Computed values

compound & case & functional & remark & result \\
\hline
W(110) with 3.5 F per nm² on its terrace & etch step *WO + *F → WOF(g) (the W is an adatom, and takes F from the terrace), 1.13 nm² cell & r2SCAN+rVV10 & not checked against measurements; the open-shell product is less sure & ΔE$_{rxn}$ (to separated products) 5.64 eV; energy to desorb the gaseous product 6.46 eV \\
AbbA BcA-stacked parallel SnSe$_{2}$-on-GaSe heterobilayer & stacking written from the bottom layer up, anion sites capitalized, lattice mismatch fully accommodated by strain & DFT (LDA) & not checked against measurements & perpendicular distance between facing atomic planes of neighbouring layers 3.004 angstrom; electrostatic potential difference (vacuum above minus vacuum below) -108.7 mV; interlayer shear phonon frequency with the layers treated as rigid 15.0 cm-1; wavenumber of the rigid-layer breathing mode 27.6 cm-1 \\
isolated slab with 5 metal-atom layers built from bulk P21/c Hf$_{0.5}$Zr$_{0.5}$O$_{2}$ in the (111) orientation & alternating planes of hafnium and zirconium, uptake of 4 HF per 49 Å² cell on each face & r2SCAN+rVV10 & not checked against measurements; sensitive to the arrangement of H & average M–O_4c bond length at the lower-vacuum-level surface 2.19 angstrom; mean Bader (AIM) charge per O atom bonded to 4 cations at the face whose vacuum level lies lower -1.35 e; mean length of the bonds from μ_2-OH to cations on the lower-vacuum-level face 2.13 angstrom; average net Bader charge of OH with 2 cation neighbors at the lower-vacuum-level surface -0.64 e; mean length of the bonds from μ_3-OH to cations on the lower-vacuum-level face 2.25 angstrom; average net Bader charge of OH with 3 cation neighbors at the lower-vacuum-level surface -0.68 e \\
α-cristobalite SiO2(101) with 4.9 single silanols per nm² & surface O atom (bonded to Si, and to W of the adsorbate; 0.1 Å below the adsorbate-free surface's top heavy atom) beside the adsorbed product of the step O-WF5* + Si2H6 → O-WHF4* + SiH2(SiH3)F (earlier: WF6 binds at O-H and loses F as HF), coverage 0.61 per nm² & r2SCAN+rVV10 & the product may have lower forms & length of the O–Si bond 1.64 angstrom; interatomic distance of the O-W bond (substrate to adsorbate) 1.85 angstrom \\
borosilicate glass with four B to 15 Si (modelled as Si30B8O72) & reaction B-O + NH3 → B-NH2 + H-O of one molecule with one B-O bond, at one 1.36 Å bond picked for a low transition state, with the attacked B bonded to 3 O, and the leaving O to 1 B and 1 Si at an angle of 141° to the bond & r2SCAN+rVV10 & this method missed its lab check on reaction energies; the glass is a bond-switching model & free energy change of the reaction at 25 °C with every gaseous species at 1 bar 0.21 eV; free energy change of the reaction at 400 °C with every gaseous species at 1 bar 0.81 eV; free energy change of the reaction at 900 °C with every gaseous species at 1 bar 1.56 eV \\
SiPh(OMe)3 adsorbed on Mo(110), with half a layer of O in threefold hollows (2×1) & adsorbed as the whole molecule, 0.55 per square nanometre & vdW-DF2 & not checked against measurements & adsorption energy E$_{ads}$ (negative = exothermic) -1.19 eV \\
indium zinc oxide (amorphous, 1 In per 2 Zn) & Zn atom (bonded to 4 O at 1.91 to 2.08 Å) (the higher in coupling of 2 such), melt-quench model no. 2, without defects & LAK on r2SCAN geometries & such values missed their lab check; a learned potential made the glass & C_Q(⁶⁷Zn) 23.0 MHz \\
Gd/Nb co-substituted ZrO$_{2}$ (monoclinic, P21/c) with cation fractions of 6.25% and 6.25%, respectively & no applied stress, one SQS realization with cell contents Zr$_{28}$Gd$_{2}$Nb$_{2}$O$_{64}$ & DFT (LDA) & - & ε$_{r}$^S (static, mean) 20.4; minimum principal static dielectric constant (clamped, constant strain) 16.4; ε$_{2}$^S (static, ε$_{1}$^S ≤ ε$_{2}$^S ≤ ε$_{3}$^S, principal values) 21.4; largest principal static dielectric constant at fixed strain 23.3 \\
gas-phase dissociative ionization e⁻ + SiH2(tBu) → SiH2 + tBu⁺ + 2 e⁻ & - & r2SCAN-D4//ωB97X-D3(BJ) & not checked against measurements & thermochemical onset at 0 K 9.20 eV \\
B in place of one Ta atom in the top plane of the Ta(110) surface & B relaxes off the site & rev-vdW-DF2 & this method missed its lab check on pure metals & substitutional incorporation energy (B source: gaseous BH$_{3}$ minus 3/2 H$_{2}$, Ta sink: crystalline Ta) -0.46 eV; segregation energy relative to the equivalent site 4.6 Å below the surface (negative if this site is favored) -1.08 eV \\
gaseous ZrCl(OH)3 & name: chlorotrihydroxozirconium & ωB97M-V//ωB97X-D3(BJ) & not checked against measurements; a structure keeps a stray imaginary mode & adiabatic ionisation potential (AIP) 10.45 eV \\
CH$_{3}$F adsorbed on clean Ge(100)-(2×2), primitive cell, buckled dimers & adsorbed as the whole molecule, 0.78 per square nanometre & rev-vdW-DF2//r2SCAN+rVV10 & the same calculation in r2SCAN+rVV10 missed its lab check & adsorption energy E$_{ads}$ (negative = exothermic) -0.31 eV \\